{"compound": "tetragonal Tm-Au compound TmAu₂(001)", "space_group": "I4/mmm", "system": "t_film = 4.5 Å", "method": "PBEsol", "net magnetization [μB/atom]": 0.44}
{"compound": "triclinic Ta-W compound TaW", "space_group": "P1̄", "method": "r²SCAN+rVV10", "volume per atom [Å3/atom]": 16.7}
{"compound": "orthorhombic Sr-Eu-Mg-Bi compound Sr₃EuMg₄Bi₈", "space_group": "Amm2", "method": "HSEsol", "remark": "doubtful: it includes the strain energy of another functional's geometry", "mixing energy relative to EuMgBi₂ and SrMgBi₂ in the I4/mmm structure [meV/atom]": -1.327}
{"compound": "monoclinic Pb₃Hg₃SeTeS₄", "space_group": "Cm", "method": "PET-OMAD-S (machine-learned potential)", "volume per atom [Å3/atom]": 28.4}
{"compound": "orthorhombic InGaNSb(100)", "space_group": "Pmn2₁", "system": "t_film = 11.5 Å", "method": "HISS", "calculated smallest direct gap [eV]": 1.101}
{"compound": "tetragonal Mn-Pd-Ga compound MnPdGa₂", "space_group": "P4/mmm", "method": "PBEsol", "enthalpy of formation [eV per atom]": -0.36}
{"compound": "tetragonal ordered In₀.₂₅Ga₀.₅Al₀.₂₅As", "space_group": "I4̄2m", "method": "r2SCAN", "cell parameter a [Å]": 5.775, "unit-cell parameter c [Å]": 11.56}
{"compound": "monoclinic CsThS₂F", "space_group": "P2₁/m", "method": "r2SCAN", "remark": "doubtful", "me* [m0]": 1.24}
{"compound": "trigonal Y-Pd-In compound Y₃Pd₂In₃", "space_group": "P31m", "system": "neutral Y vacancy defect (Vac_Y), 24-atom simulation cell", "method": "OFR2", "electronic density of states near the Fermi level (within about 0.4 eV) [states/eV per atom]": 0.613}
{"compound": "Ti2AlN", "space_group": "P63/mmc", "system": "Mo substituting for Al, 1 in 8", "method": "PBEsol", "energy of substitution [eV]": 1.48}
{"compound": "orthorhombic Zn₂GaNO₂(100)", "space_group": "Cmc2₁", "system": "t_film = 4.8 Å", "method": "r2SCAN", "surface energy σ [J/m^2]": 1.02}
{"compound": "orthorhombic Cu-Pd-Au-Sn compound Cu₂Pd₄AuSn", "space_group": "Amm2", "method": "LDA", "remark": "doubtful: it includes the strain energy of another functional's geometry", "mixing energy relative to Cu₆AuSn and Pd₆AuSn in the P6̄m2 structure [meV/atom]": -78.88}
{"compound": "tetragonal Mg-La-Pd-Al compound MgLaPd₂Al(100)", "space_group": "P4/nmm", "system": "t_film = 10.7 Å", "method": "r2SCAN", "E_vac − EF [eV]": 3.47}
{"compound": "orthorhombic La-In compound La₂In(010)", "space_group": "Pnma", "system": "t_film = 11.1 Å", "method": "HSE06", "calculated bandgap energy [eV]": 0.00}
{"compound": "rhombohedral calcium manganese iodide (Ca₂MnI₆)", "space_group": "R3̄", "method": "LDA", "remark": "doubtful", "harmonic mean of the directional hole effective masses [m0]": 2.887}
{"compound": "rhombohedral lanthanum cobalt silicide (La₂CoSi)", "space_group": "R3m", "system": "(112̄0) slab, t_film = 10.1 Å", "method": "HSE06", "remark": "doubtful: it includes the strain energy of another functional's geometry", "surface energy σ [J/m^2]": 0.93}
{"compound": "monoclinic titanium niobium nitride (Ti₂Nb₃N₅)", "space_group": "C2/m", "system": "(001) slab, t_film = 9.7 Å", "method": "r2SCAN", "surface energy σ [J/m^2]": 1.96}
{"compound": "orthorhombic barium indate", "system": "Ti at the In position (Ti_In) (4-fold site), on 1 of 8 sublattice sites", "method": "MS-PBEl", "remark": "doubtful: it includes the strain energy of another functional's geometry", "energy of substitution [eV]": -4.45}
{"compound": "monoclinic tungsten molybdenum nitride (W₂MoN₃)", "space_group": "C2", "system": "neutral W antisite on the Mo site (W_Mo), 36-site supercell, all Δμ = 0 relative to the elemental phases", "method": "HSE06", "remark": "doubtful: it includes the strain energy of another functional's geometry", "ΔEf [eV]": 0.54}
{"compound": "rhombohedral Rh-Zn-Sn compound Rh₂ZnSn₄", "space_group": "R3̄m", "method": "HSE06", "electronic density of states near the Fermi level (within about 0.2 eV) [states/eV per atom]": 0.328}
{"compound": "trigonal InSiTe₃", "space_group": "P3̄1m", "system": "Ir at the Si position (Ir_Si), on 1 of 6 sublattice sites", "method": "r²SCAN+D3(BJ)", "cell parameter a [Å]": 7.053, "unit-cell parameter c [Å]": 7.223, "average nearest-neighbor distance at the 4-coordinate dopant site [Å]": 2.453, "relative change in volume per atom [%]": -0.522}
{"compound": "monoclinic Lu-Mn-Al compound LuMn₄Al₈", "space_group": "C2/m", "system": "Ni at the Al position (Ni_Al) (14-fold site), on 1 of 16 sublattice sites", "method": "PET-OMat-S (machine-learned potential)", "energy of substitution [eV]": 0.43}
{"compound": "tetragonal niobium sulfide (Nb₅S₄)", "space_group": "I4/m", "system": "(101) slab, t_film = 12.5 Å", "method": "AM05", "E_vac − EF [eV]": 3.34}
{"compound": "NpAsS", "space_group": "P4/nmm", "system": "(100) surface, 5.7 Å film", "method": "MS1", "net magnetization [μB/atom]": 1.11}